Calculated properties

compound & space group & case & theory & result \\
\hline
WMoO$_{6}$ & Cmm2 & 9 GPa & PBE & cell volume per atom 14 Å³ per atom \\
BiO2 & P42/mnm & - & rev-vdW-DF2 & density of states N(E) averaged over approximately E$_{F}$ ± 0.2 eV 0.402 states/eV per atom \\